Computed values

At the r2SCAN+rVV10 level, tetragonal CaZnF$_{4}$(001) on tetragonal TlAlF$_{4}$(001) shows a work of separation of 0.19 J/m², a shortest nearest-neighbour distance across the interface of 3.06 Å and a dipole potential step across the interface of 0.43 eV.

At the r2SCAN+rVV10 with HSE06 band edges level, tetragonal TiAl$_{3}$(112) on a monoclinic ZnSiO$_{3}$(110) substrate (remark: this method failed a lab check: a barrier's change between two metals on one substrate) shows an n-type barrier height of 1.79 eV and a p-type barrier height of 3.76 eV.

At the r2SCAN+rVV10 level, the interface between CuAu(101) and Zr-terminated orthorhombic perovskite-type CaZrO$_{3}$(010) shows a metal–substrate distance of 2.10 Å.

At the r2SCAN+rVV10 with HSE06 band edges level, the orthorhombic BaSiO$_{3}$(001)/hexagonal MoS$_{2}$(0001) heterojunction shows a valence band lineup (BaSiO$_{3}$ measured from MoS$_{2}$) of -1.20 eV and a conduction band lineup (BaSiO$_{3}$ measured from MoS$_{2}$) of 3.81 eV.

At the r2SCAN with HSE06 band edges level, Nb/AlGaAs$_{2}$(001) (remark: this method failed a lab check: a barrier's change between two contacts on one III–V crystal; this method failed a lab check: a barrier's change between two nitrides or other such compounds on Si or Ge) shows an n-type barrier height of 0.89 eV and a p-type barrier height of 0.85 eV.

According to r2SCAN+rVV10 with HSE06 band edges, F-43m BAs(110) on P4mm PbTiO3(100) has a valence band lineup (BAs measured from PbTiO$_{3}$) of 1.69 eV and a conduction band lineup (BAs measured from PbTiO$_{3}$) of 0.59 eV.

At the r2SCAN+rVV10 with HSE06 band edges level, Fd-3m Ge(111) on P-421m BaS3(101) shows a valence band lineup (Ge measured from BaS$_{3}$) of 0.80 eV and a conduction band lineup (Ge measured from BaS$_{3}$) of -0.98 eV.

At the DFT-HSE06 level, (212)-oriented NiSi contact on (001)-oriented silicon, with sulfur substituted for silicon at the interface (1.69 x 10^14 cm^-2) (remark: the contact is strongly strained; a lone dopant may differ; an idealized interface; the same calculation in r2SCAN failed its lab check) shows an energy change on moving the impurity from the main interface site to a substitutional site in the silicon interior of 1.20 eV, an E$_{rel}$ (substitutional, Si atomic layer 3, main interface site = 0) of 0.32 eV, a site energy w.r.t. the main interface site (substitutional, 1st Si atomic layer) of 0.00 eV and an E(Si site, bulk NiSi) − E(main interface site) of 1.26 eV.

According to r2SCAN+rVV10, Cmcm LaRh(010) on Pm-3m Ca3SnO(110) (remark: this method failed a lab check: work of separation) has a work of separation of 0.97 J/m².

According to r2SCAN+rVV10 with HSE06 band edges, P4/mmm TiAl(001) on I-4 InPS4(100) (remark: this method failed a lab check: a barrier's change between two metals on one substrate) has an n-type barrier height of 1.47 eV and a p-type barrier height of 2.00 eV.

According to r2SCAN+rVV10 with HSE06 band edges, cubic Nb$_{3}$Pt(111) on an orthorhombic Cu$_{3}$PSe$_{4}$(010) substrate (remark: this method failed a lab check: a barrier's change between two metals on one substrate) has an n-type barrier height of 0.64 eV and a p-type barrier height of 0.43 eV.

According to r2SCAN+rVV10 with HSE06 band edges, hexagonal SrAg$_{5}$(0001) on a tetragonal InGaP$_{2}$(100) [zincblende (110)] substrate (remark: this method failed a lab check: a barrier's change between two metals on one substrate) has an n-type barrier height of 0.95 eV and a p-type barrier height of 0.83 eV.

According to r2SCAN+rVV10, the interface between Al$_{3}$Sc(111) and rock salt-type KCl(001) (remark: this method failed a lab check: a work of adhesion's change between two substrates) has a work of separation of 0.31 J/m², an effective work of adhesion min(W$_{sep}$, 2γ_metal) of 0.31 J/m² and a θ$_{c}$ of 142 deg.

At the r2SCAN+rVV10 level, tetragonal CuMnAs(001) on tetragonal BaO$_{2}$(001) (remark: this method failed a lab check: work of separation) shows a work of separation of 2.39 J/m².

At the r2SCAN with HSE06 band edges level, Sn/Ge(001) shows an n-type barrier height of 0.68 eV and a p-type barrier height of -0.02 eV.

According to a dielectric-dependent hybrid+SOC, β-Ga2O3/β-Al0.5In0.25Ga1.25O3 on β-Al0.5In0.25Ga1.25O3(010) (remark: this method failed a lab check: barrier for holes) has a valence band lineup (β-Ga$_{2}$O$_{3}$ measured from β-Al$_{0.5}$In$_{0.25}$Ga$_{1.25}$O$_{3}$) of -0.092 eV.

According to r2SCAN with HSE06 band edges, Sm/6H-SiC(0001) (remark: this method failed its lab check; 4f levels left out) has an n-type barrier height of 0.74 eV and a p-type barrier height of 2.16 eV.

According to HSE06+SOC, In0.8125Ga0.1875As0.1875P0.8125/InP on InP(001) has a conduction band lineup (InP measured from In$_{0.8125}$Ga$_{0.1875}$As$_{0.1875}$P$_{0.8125}$) of 0.063 eV, a valence band lineup (In$_{0.8125}$Ga$_{0.1875}$As$_{0.1875}$P$_{0.8125}$ measured from InP) of 0.127 eV, a calculated band gap E$_{g}$ of In$_{0.8125}$Ga$_{0.1875}$As$_{0.1875}$P$_{0.8125}$ of 1.194 eV and a calculated band gap E$_{g}$ of InP of 1.384 eV.

At the r2SCAN+rVV10 level, rhombohedral Bi(01-12) on monoclinic CuNbO$_{3}$(110) (remark: this method failed a lab check: work of separation) shows a work of separation of 0.49 J/m².

At the DFT-r2SCAN level, ErBi/SiGe(001) shows an interface energy per unit area of 0.68 J/m².

At the r2SCAN+rVV10 with HSE06 band edges level, monoclinic Pt$_{6}$Si$_{5}$(001) on an orthorhombic AlGaN$_{2}$(010) [wurtzite (10-10)] substrate (remark: this method failed a lab check: a barrier's change between two metals on one substrate) shows an n-type barrier height of 1.97 eV and a p-type barrier height of 2.42 eV.

At the r2SCAN+rVV10 with HSE06 band edges level, hexagonal PtSn(10-11) on a trigonal TiS$_{2}$(0001) substrate (remark: this method failed a lab check: a barrier's change between two metals on one substrate) shows an n-type barrier height of 0.28 eV and a p-type barrier height of 0.34 eV.

At the DFT-r2SCAN level, amorphous SiO$_{2}$/largely crystalline HfO$_{2}$ with a layer of Nd oxide (remark: a learned potential made the glass) shows a change in threshold voltage of -0.508 V, an increase in total thickness (Δd) of 2.702 Å and a ΔE per cation vs. crystalline oxide of -0.358 eV.

At the r2SCAN+rVV10 level, monolayer Bi2Se3 on Sn(101) shows an ideal work of separation (unrelaxed) of 0.413 J/m², an interlayer spacing at the contact of 2.895 Å, a work function Φ of the contact of 4.264 eV and a vacuum level change (sheet-covered minus bare surface) of 0.390 eV.